Computed values

Ge$_2$STe [Cm, #8], pressurized to 4 GPa by r²SCAN → calculated E$_g$^dir 0.449 eV
monoclinic Cd₄SSeTe₂ [Pm, no. 6], biaxial ε∥ = +2.4%, (001) plane by PBEsol → lattice parameter along the a axis 7.381 Å, unit-cell parameter b 4.507 Å, unit-cell edge length c 7.423 Å, theoretical density 5.487 g cm⁻³, nearest-neighbor distance averaged over all atoms 2.648 Å, shortest Cd–neighbor distance in the first coordination shell 2.548 Å
CaPbF$_4$ [R$\bar{3}$m, #166] by LDA → calculated bandgap 4.3 eV
Hg$_7$S$_6$Se [R3m, #160], in the Cd$_7$S$_6$Se lattice by PBE → calculated bandgap 0.0 eV
EuMg2Bi2 [P-3m1], +1.6% biaxial strain in the (0001) plane by MACE-MPA-0 (machine-learned potential) → strain energy per atom 3.305 meV atom⁻¹, mean in-plane stress σ$_∥$ (positive = tensile) 1.021 GPa
Sr$_2$SbVO$_6$ [P4/mmm, #123] by PBE+U → magnetization M 0.2 μB per atom
TiOBr$_2$ (titanyl bromide) [P4/mmm, #123] by PET-OMat-S (machine-learned potential) → cell volume per atom 25 Å³ per atom
VWSe$_4$, two-dimensional structure by LDA (remark: doubtful) → electron work function 5.6 eV
Ta3Al5 [Pmmm], +2.4% biaxial strain in the (010) plane, other dimensions held by BLYP → N(E) within ~0.2 eV of E$_F$ 0.500 states/eV per atom
Co$_2$Ni$_2$SiGe [P3m1, #156] by PBEsol → cell volume per atom 11 Å³ per atom
TiNbN$_2$ [P2/m, #10], +1.6% biaxial strain in (001), no Poisson relaxation by PBEsol → N(E) within ~0.4 eV of E$_F$ 0.436 states/eV per atom
TiF2Cl2 [Cmmm], +0.5% biaxial strain in the (010) plane by r2SCAN+D3(BJ) (remark: doubtful) → harmonic average of the effective mass of holes over crystal directions 1.537 mₑ